With r2SCAN, we obtain for a complex of a Fe-on-Ga substitution and the H interstitial in monoclinic gallia (lowest-energy configuration for each charge state) (remark: the pair may not be bound; not checked against measurements) a ΔV_rel (q = +2, E_F = E_V) of 2.3 Å3 and a defect relaxation volume in charge state +2 at E_F = E_CBM of 16.7 Å3.
Calculations on the Mo interstitial in zinc-blende gallium(III) arsenide (F-43m) (lowest-energy configuration for each charge state) with r2SCAN yield a ΔV_rel (q = +2, E_F = E_V) of 13.7 Å3, a defect relaxation volume in charge state +2 at E_F = E_CBM of 49.2 Å3, a slope of defect formation energy vs. (001) biaxial tensile strain, charge state +2, Fermi level at VBM of -71 meV/%, a minimum ∂E_form/∂ε over orientations, uniaxial tension along [110] with lateral relaxation, charge state +2, Fermi level at E_v of -39 meV/% and a max ∂E_form/∂ε for [110] uniaxial stress, tension positive, maximum taken over orientations, charge state q = +2, ε_F = VBM of -31 meV/%.
Calculations on Zr on In's site next to interstitial O in bixbyite In2O3 (Ia-3) (in its lowest form at each charge) with HSE06 (remark: the pair may not be bound; not checked against measurements) yield a ΔV_rel (q = +2, E_F = E_V) of 10.3 Å3 and a defect relaxation volume in charge state +2 at E_F = E_CBM of 22.2 Å3.
With r2SCAN, we obtain for a complex of an As-on-Si substitution and a Zr-on-Si substitution in α-quartz silicon dioxide (P3₂21) (lowest-energy configuration for each charge state) (remark: not checked against measurements) a ΔV_rel (q = +1, E_F = E_V) of 17.0 Å3, a defect relaxation volume in charge state +1 at E_F = E_CBM of 31.9 Å3, a slope of defect formation energy vs. (001) biaxial tensile strain, charge state +1, Fermi level at VBM of -61 meV/%, a minimum ∂E_form/∂ε over orientations, uniaxial tension along [100] with lateral relaxation, charge state +1, Fermi level at E_v of -62 meV/% and a max ∂E_form/∂ε for [100] uniaxial stress, tension positive, maximum taken over orientations, charge state q = +1, ε_F = VBM of 43 meV/%.
Calculations on La on Zr's site next to a vacancy of O in HfZrO4 (Pc) (an ordered alloy, in its lowest form at each charge) with r2SCAN (remark: not checked against measurements) yield a ΔV_rel (q = -1, E_F = E_V) of 9.2 Å3, a defect relaxation volume in charge state -1 at E_F = E_CBM of 7.1 Å3, a slope of defect formation energy vs. (001) biaxial tensile strain, charge state -1, Fermi level at VBM of -156 meV/% and a formation energy change per unit tensile strain under [100] uniaxial stress, q = -1, E_F at the valence band maximum of -17 meV/%.
With DD-r2SCAN, we obtain for S on N's site next to interstitial N in wurtzite GaN (P63mc) (in its lowest form at each charge) (remark: the pair may not be bound; not checked against measurements) a ΔV_rel (q = +1, E_F = E_V) of 20.6 Å3, a defect relaxation volume in charge state +1 at E_F = E_CBM of 26.6 Å3, a slope of defect formation energy vs. (001) biaxial tensile strain, charge state +1, Fermi level at VBM of -440 meV/%, a minimum ∂E_form/∂ε over orientations, uniaxial tension along [100] with lateral relaxation, charge state +1, Fermi level at E_v of -221 meV/% and a max ∂E_form/∂ε for [100] uniaxial stress, tension positive, maximum taken over orientations, charge state q = +1, ε_F = VBM of -67 meV/%.
Calculations on a complex of a Zn-on-Al substitution and a Zr-on-Al substitution in w-aluminium nitride (lowest-energy configuration for each charge state) with HSE06 (remark: not checked against measurements) yield an Ω_rel at q = 0 of 12.0 Å3, a formation energy sensitivity to equibiaxial tensile strain in the (001) plane for the defect with charge 0, ∂E_form/∂ε of -292 meV/%, a strain derivative of the defect formation energy for uniaxial stress along [100] (tensile strain positive), charge state 0, minimum over defect orientations of -105 meV/% and a strain derivative of the defect formation energy for uniaxial stress along [100] (tensile strain positive), charge state 0, maximum over defect orientations of -101 meV/%.
Calculations on Ca on Al's site next to a vacancy of O in alpha-Al2O3 (R-3c) (in its lowest form at each charge) with r2SCAN (remark: not checked against measurements) yield an Ω_rel at q = 0 of 8.7 Å3.